Relaxed structures from a DFT study of these cases:
- the reaction HfH3* + F* + H2(g) → HfH4* + HF(g) at a top Hf atom (originally bonded to 6 F; already out on the surface, 6.3 Å from its lattice site) on fluorinated monoclinic HfO2(-111), with 18.3 F per nm²
- the reaction HfH4* → Hf vacancy + HfH4(g) at a top Hf atom (originally bonded to 6 F; already out on the surface, 6.3 Å from its lattice site) on fluorinated monoclinic HfO2(-111), with 18.3 F per nm²
- the reaction Hf* + 4 F* → Hf vacancy + HfF4(g) at a top Hf atom (originally bonded to 6 F; already out on the surface, 6.3 Å from its lattice site) on fluorinated monoclinic HfO2(-111), with 18.3 F per nm²
- the reaction Hf* + 4 F* + 4 H2(g) → Hf vacancy + HfH4(g) + 4 HF(g) at a top Hf atom (originally bonded to 6 F; already out on the surface, 6.3 Å from its lattice site) on fluorinated monoclinic HfO2(-111), with 18.3 F per nm²
- the reaction HfH3* + F* + SiH4(g) → HfH4* + SiH3F(g) at a top Hf atom (originally bonded to 6 F; already out on the surface, 6.3 Å from its lattice site) on fluorinated monoclinic HfO2(-111), with 18.3 F per nm²
- the reaction Hf* + 4 F* + 4 SiH4(g) → Hf vacancy + HfH4(g) + 4 SiH3F(g) at a top Hf atom (originally bonded to 6 F; already out on the surface, 6.3 Å from its lattice site) on fluorinated monoclinic HfO2(-111), with 18.3 F per nm²
- a top Hf atom (originally bonded to 6 F; already out on the surface, 6.3 Å from its lattice site) carrying 3 H (the surface has 3 F fewer) on fluorinated monoclinic HfO2(-111), with 18.3 F per nm²
- a top Hf atom (originally bonded to 6 F; already out on the surface, 6.3 Å from its lattice site) carrying 4 H (the surface has 4 F fewer) on fluorinated monoclinic HfO2(-111), with 18.3 F per nm²

They can include metastable forms and reference structures, such as a clean host or a free molecule. Learned potentials proposed many of the starting structures, and made any amorphous part.

A slab (F44H4Hf36O48), relaxed in r2SCAN+rVV10 with the first 48 atoms held:
132
Lattice="11.8704 0 0 -4.9449 11.0328 0 0 0 30" pbc="T T F"
F 9.338 1.95 6.002
F 3.736 5.632 6
F -1.868 9.308 6
F 6.496 1.331 6.55
F 0.893 5.012 6.549
F 7.156 8.689 6.55
F 2.478 2.904 6.79
F 8.741 6.584 6.793
F 3.136 10.257 6.793
F -0.059 2.375 6.91
F 6.208 6.051 6.912
F 0.603 9.726 6.913
F 7.902 3.656 7.112
F 2.297 7.333 7.113
F -3.308 11.009 7.113
F 10.588 0.273 7.436
F 4.982 3.952 7.436
F -0.624 7.63 7.437
O 4.238 0.622 7.831
Hf 9.644 2.478 7.787
O -1.368 4.301 7.831
Hf 4.039 6.155 7.787
O 4.898 7.978 7.832
Hf -1.566 9.832 7.787
Hf 6.326 0.195 8.047
Hf 0.721 3.875 8.045
Hf 6.986 7.552 8.046
Hf 3.796 2.488 8.232
Hf -1.809 6.166 8.234
Hf 4.457 9.844 8.233
F 8.348 0.873 8.5
F 2.743 4.551 8.499
F -2.862 8.229 8.502
Hf 0.484 0.349 8.714
Hf 6.749 4.027 8.713
Hf 1.143 7.705 8.713
F 1.806 2.053 8.871
O 5.873 2.157 8.941
F 8.072 5.729 8.873
O 0.267 5.835 8.941
F 2.467 9.407 8.875
O 6.533 9.512 8.942
O -0.677 2.062 9.205
O 5.588 5.74 9.205
O -0.017 9.419 9.206
O 8.494 3.226 9.455
O 2.889 6.904 9.455
O -2.716 10.583 9.456
O 3.782 2.9 10.208
O -1.78 6.593 10.165
O 4.48 10.301 10.155
O 6.578 0.213 10.481
O 1.018 3.843 10.533
O 7.275 7.551 10.458
O 0.224 0.273 10.792
O 6.475 3.935 10.82
O 0.873 7.619 10.818
Hf 5.463 2.004 11.137
Hf -0.065 5.647 11.111
Hf 6.145 9.314 11.06
Hf -0.285 2.307 11.24
O 4.878 7.764 11.18
O 4.19 0.42 11.312
O -1.377 4.09 11.274
Hf 5.976 5.988 11.297
Hf 0.384 9.671 11.304
Hf 8.538 3.502 11.507
Hf 2.934 7.144 11.524
Hf -2.676 10.838 11.485
O 9.651 1.691 11.578
O 4.043 5.348 11.557
O -1.574 9.056 11.593
Hf 8.345 0.123 11.697
Hf -2.858 7.454 11.692
Hf 2.775 3.802 11.852
O 8.028 5.548 11.99
O 2.425 9.235 11.976
O 1.736 1.809 12.117
O 7.227 1.903 12.314
O 1.673 5.598 12.299
O -3.977 9.276 12.26
O -1.181 6.531 12.615
O 5.109 10.169 12.61
O 4.457 2.826 12.757
F -0.274 2.582 13.321
O 5.981 6.262 13.35
O 0.511 10.033 13.356
O 3.475 7.576 13.519
O 8.709 3.66 13.554
O -3.248 7.335 13.845
O -2.332 10.939 13.763
O 8.087 0.033 13.856
F 0.829 7.489 13.949
O 2.295 3.624 13.996
Hf 7.664 5.367 14.117
Hf 2.226 9.104 14.105
O 0.177 0.076 14.184
Hf 1.408 1.69 14.193
F -0.066 4.993 14.293
Hf -3.534 9.324 14.421
Hf 7.738 2.12 14.492
Hf 5.153 10.71 14.542
H 9.797 1.653 14.649
O 6.442 3.741 14.616
Hf -1.195 6.855 14.573
F 6.224 8.735 14.622
F 5.714 1.305 14.837
Hf 4.462 3.363 14.831
O -1.506 8.817 14.93
O 3.915 5.269 14.996
Hf 1.785 5.495 15.008
Hf 4.835 7.046 15.039
Hf -0.607 10.651 15.015
F 3.228 1.63 15.294
F 9.358 5.564 15.412
F 3.962 9.254 15.4
F 6.723 6.24 15.712
F 2.551 7.278 15.73
F 1.175 9.73 15.743
F 0.298 2.195 15.85
H 8.66 3.167 15.85
H 8.334 1.157 16.126
F 0.136 6.546 16.08
F -3.761 9.589 16.284
F 10.654 0.171 16.455
F 1.78 4.451 16.556
Hf 10.115 2.208 16.662
F 4.745 3.101 16.69
F 4.883 7.399 16.9
F -0.941 10.758 16.869
F -1.245 3.893 17.329
H 9.494 1.625 18.25

A slab (F44H4Hf36O48), relaxed in r2SCAN+rVV10 with the first 48 atoms held:
132
Lattice="11.8704 0 0 -4.9449 11.0328 0 0 0 30" pbc="T T F"
F 9.338 1.95 6.002
F 3.736 5.632 6
F -1.868 9.308 6
F 6.496 1.331 6.55
F 0.893 5.012 6.549
F 7.156 8.689 6.55
F 2.478 2.904 6.79
F 8.741 6.584 6.793
F 3.136 10.257 6.793
F -0.059 2.375 6.91
F 6.208 6.051 6.912
F 0.603 9.726 6.913
F 7.902 3.656 7.112
F 2.297 7.333 7.113
F -3.308 11.009 7.113
F 10.588 0.273 7.436
F 4.982 3.952 7.436
F -0.624 7.63 7.437
O 4.238 0.622 7.831
Hf 9.644 2.478 7.787
O -1.368 4.301 7.831
Hf 4.039 6.155 7.787
O 4.898 7.978 7.832
Hf -1.566 9.832 7.787
Hf 6.326 0.195 8.047
Hf 0.721 3.875 8.045
Hf 6.986 7.552 8.046
Hf 3.796 2.488 8.232
Hf -1.809 6.166 8.234
Hf 4.457 9.844 8.233
F 8.348 0.873 8.5
F 2.743 4.551 8.499
F -2.862 8.229 8.502
Hf 0.484 0.349 8.714
Hf 6.749 4.027 8.713
Hf 1.143 7.705 8.713
F 1.806 2.053 8.871
O 5.873 2.157 8.941
F 8.072 5.729 8.873
O 0.267 5.835 8.941
F 2.467 9.407 8.875
O 6.533 9.512 8.942
O -0.677 2.062 9.205
O 5.588 5.74 9.205
O -0.017 9.419 9.206
O 8.494 3.226 9.455
O 2.889 6.904 9.455
O -2.716 10.583 9.456
O 3.796 2.895 10.175
O -1.809 6.572 10.182
O 4.488 10.305 10.16
O 6.606 0.2 10.497
O 0.998 3.868 10.491
O 7.267 7.538 10.53
O 0.221 0.267 10.8
O 6.481 3.941 10.794
O 0.876 7.61 10.816
Hf 5.511 1.973 11.086
Hf -0.117 5.674 11.122
Hf 6.143 9.331 11.121
Hf -0.27 2.298 11.233
O 4.853 7.767 11.222
O 4.216 0.416 11.271
O -1.386 4.091 11.31
Hf 5.973 5.994 11.341
Hf 0.368 9.664 11.304
Hf 8.527 3.486 11.456
Hf 2.928 7.151 11.502
O -1.592 9.043 11.517
Hf -2.678 10.84 11.516
O 9.688 1.716 11.599
O 4.021 5.351 11.581
Hf 8.379 0.126 11.733
Hf 2.738 3.776 11.756
Hf -2.85 7.477 11.761
O 8.055 5.485 12.041
O 2.443 9.213 11.982
O 1.707 1.844 12.103
O 7.314 1.941 12.282
O -3.961 9.287 12.329
O 1.616 5.587 12.357
O 4.428 2.826 12.608
O 5.067 10.177 12.629
O -1.13 6.579 12.662
F -0.19 2.767 13.325
O 6.028 6.408 13.357
O 0.395 9.813 13.355
H 9.089 3.907 13.529
O 2.714 0.003 13.598
O 3.224 7.352 13.6
O 2.42 3.641 13.895
O 6.527 3.76 13.91
O -3.239 7.353 13.91
O 3.019 11.03 13.856
O 0.138 0.188 14.086
Hf 7.669 5.392 14.129
Hf 2.173 9.132 14.075
F 5.567 1.18 14.269
Hf 1.529 1.643 14.255
F 0.794 7.383 14.433
Hf 4.613 3.37 14.523
F -0.104 5.043 14.478
F 6.184 8.764 14.485
Hf 2.098 5.607 14.617
Hf -3.634 9.438 14.593
Hf 5.137 10.854 14.62
O 9.587 1.788 14.666
Hf 7.506 1.996 14.693
Hf -1.298 7.001 14.677
O 4.133 5.223 14.956
O -1.603 8.936 15.028
Hf -1.495 3.557 15.111
H 9.459 5.376 15.071
Hf 4.889 7.133 15.131
Hf -0.679 10.696 15.075
F 3.413 1.84 15.307
F 3.946 9.186 15.26
H 8.391 3.723 15.483
F 0.286 2.515 15.667
F 6.673 6.027 15.749
F 1.134 9.724 15.706
F 1.931 0.048 15.823
F 2.828 7.09 15.924
F 5.851 2.818 16.03
F 7.608 0.977 16.29
F 1.658 4.796 16.27
F 7.92 8.611 16.266
F 5.761 10.706 16.405
F -0.881 6.522 16.476
F 4.391 0.073 16.907
H 10.076 3.618 16.881
F 5.168 7.579 16.929

A slab (F44H4Hf36O48), relaxed in r2SCAN+rVV10 with the first 48 atoms held:
132
Lattice="11.8704 0 0 -4.9449 11.0328 0 0 0 30" pbc="T T F"
F 9.338 1.95 6.002
F 3.736 5.632 6
F -1.868 9.308 6
F 6.496 1.331 6.55
F 0.893 5.012 6.549
F 7.156 8.689 6.55
F 2.478 2.904 6.79
F 8.741 6.584 6.793
F 3.136 10.257 6.793
F -0.059 2.375 6.91
F 6.208 6.051 6.912
F 0.603 9.726 6.913
F 7.902 3.656 7.112
F 2.297 7.333 7.113
F -3.308 11.009 7.113
F 10.588 0.273 7.436
F 4.982 3.952 7.436
F -0.624 7.63 7.437
O 4.238 0.622 7.831
Hf 9.644 2.478 7.787
O -1.368 4.301 7.831
Hf 4.039 6.155 7.787
O 4.898 7.978 7.832
Hf -1.566 9.832 7.787
Hf 6.326 0.195 8.047
Hf 0.721 3.875 8.045
Hf 6.986 7.552 8.046
Hf 3.796 2.488 8.232
Hf -1.809 6.166 8.234
Hf 4.457 9.844 8.233
F 8.348 0.873 8.5
F 2.743 4.551 8.499
F -2.862 8.229 8.502
Hf 0.484 0.349 8.714
Hf 6.749 4.027 8.713
Hf 1.143 7.705 8.713
F 1.806 2.053 8.871
O 5.873 2.157 8.941
F 8.072 5.729 8.873
O 0.267 5.835 8.941
F 2.467 9.407 8.875
O 6.533 9.512 8.942
O -0.677 2.062 9.205
O 5.588 5.74 9.205
O -0.017 9.419 9.206
O 8.494 3.226 9.455
O 2.889 6.904 9.455
O -2.716 10.583 9.456
O 3.793 2.894 10.175
O -1.806 6.576 10.181
O 4.489 10.305 10.16
O 6.604 0.198 10.495
O 0.998 3.87 10.49
O 7.269 7.541 10.529
O 0.22 0.267 10.799
O 6.479 3.94 10.796
O 0.877 7.611 10.816
Hf 5.51 1.971 11.085
Hf -0.116 5.675 11.119
Hf 6.144 9.332 11.122
Hf -0.278 2.301 11.231
O 4.854 7.767 11.223
O 4.214 0.416 11.27
O -1.388 4.093 11.303
Hf 5.976 5.994 11.341
Hf 0.368 9.665 11.303
Hf 8.523 3.486 11.461
Hf 2.929 7.151 11.503
O -1.593 9.045 11.517
Hf -2.679 10.84 11.517
O 9.687 1.715 11.605
O 4.022 5.351 11.581
Hf 8.38 0.124 11.733
Hf 2.738 3.779 11.755
Hf -2.85 7.477 11.761
O 8.058 5.488 12.031
O 2.444 9.213 11.983
O 1.685 1.853 12.108
O 7.311 1.933 12.278
O -3.961 9.287 12.332
O 1.619 5.588 12.357
O 4.424 2.821 12.607
O 5.069 10.176 12.63
O -1.126 6.577 12.661
F -0.229 2.795 13.345
O 6.039 6.401 13.356
O 0.399 9.817 13.354
H 9.059 3.864 13.499
O 2.714 0.002 13.596
O 3.228 7.353 13.603
O 7.974 -0.001 13.861
O 2.414 3.639 13.892
O 6.53 3.756 13.902
O -3.233 7.348 13.911
O 0.137 0.199 14.084
Hf 7.688 5.377 14.119
Hf 2.178 9.134 14.075
Hf 1.521 1.653 14.244
F 5.576 1.183 14.276
F 0.8 7.384 14.436
Hf 4.618 3.363 14.522
F -0.084 5.038 14.478
F 6.19 8.761 14.482
Hf 2.102 5.604 14.62
Hf -3.63 9.44 14.595
Hf 5.143 10.845 14.625
O 9.607 1.774 14.708
Hf 7.523 2.003 14.687
Hf -1.292 7.002 14.673
O 4.137 5.217 14.947
H -2.375 5.352 15.032
O -1.601 8.938 15.024
Hf 4.9 7.123 15.125
Hf -0.678 10.701 15.071
Hf -1.421 3.527 15.163
F 3.408 1.839 15.3
F 3.949 9.176 15.264
H 8.391 3.718 15.472
H 0.291 2.489 15.578
F 6.687 6.014 15.739
F 1.137 9.727 15.705
F 1.926 0.05 15.821
F 2.834 7.07 15.932
F 5.854 2.828 16.03
F 7.606 0.996 16.293
F 1.662 4.756 16.261
F 7.928 8.606 16.265
F 5.777 10.681 16.406
F -0.884 6.519 16.47
F 4.388 0.073 16.904
F 5.182 7.566 16.923
F -1.469 3.629 17.017
